First-principles data

| Crystal | Space group | Functional | Remark | net magnetization [μ_B/atom] |
|---|---|---|---|---|
| ScNbNi2Sn2 | #122 | r2SCAN+rVV10 | - | 0.0 |
| Ba2Sb | #225 | r2SCAN+rVV10 | - | 0.0 |
| Tl2Mn3F8 | #12 | r2SCAN+U | the magnetic order is undecided | 1.2 |
| CaSn4Te5 | I4/mmm | HSE06 | - | 0.0 |